TiCuAl2 (R-3m), (11-20) surface, 7.1 Å film by LDA (remark: doubtful: it includes the strain energy of another functional's geometry) => surface energy 1.48 J m⁻²
Pt2Ag3 (I4/mmm), (001) surface, 10.3 Å film by r²SCAN => density of states within about 0.2 eV of the Fermi energy 0.420 states/eV per atom
Zn2Hg3Te5 (Cm, monoclinic), bismuth substituting for tellurium (Bi(Te)) (site 4 of 5), sublattice concentration 1/15 by SevenNet-0 (machine-learned potential) => energy of substitution 0.89 eV
Sr2CN2F2 (P-3m1, trigonal) by r²SCAN+D4 => calculated minimum direct band gap 4.153 eV
VZr2Te4 (C2/m, monoclinic), (110) surface plane, thickness t = 11.2 Å by r²SCAN => mean nearest-neighbour distance 2.789 Å, distance between the top and bottom atomic planes of the slab 10.72 Å, closest atom–atom distance 2.743 Å
Sn2CuAs3 (Cc, monoclinic) by GGA-PBEsol => wavenumber of the lowest-lying optical phonon at the Brillouin zone centre (negative if imaginary) 42.77 1/cm
Fr3Ag3Sb2 (R-3m) by DD-r²SCANH => calculated E_g 2.21 eV
GaIn6Sb7 (P1, triclinic), neutral indium monovacancy (V(In)) (site 4 of 6), 28-atom cell, chemical potentials of the pure elements by GGA-PBEsol => formation energy E_f 2.20 eV
ReSTe (F-43m, cubic), copper substituting for rhenium (Cu(Re)), sublattice concentration 1/16 by r²SCAN => lattice parameter along the a axis 10.18 Å, average distance from the dopant site to its 3 nearest neighbors 2.384 Å, atomic volume change ΔΩ/Ω_0 1.242 %
KBrF6 (potassium hexafluorobromate) (R-3m, rhombohedral) by DD-RSH-CAM => calculated largest eigenvalue gap in the neighborhood of the Fermi level 8.031 eV, calculated energy separation between the highest filled and lowest empty states 8.031 eV
BaSr2Ag6 (P6/mmm), Zn substituting for Ag, 1 in 18 by r²SCAN+SOC (remark: doubtful: it includes the strain energy of another functional's geometry) => energy of substitution 0.06 eV
Rh2Pd3 (R-3m), (10-11) surface, 9.4 Å film by HSE03 => vacuum work function 4.95 eV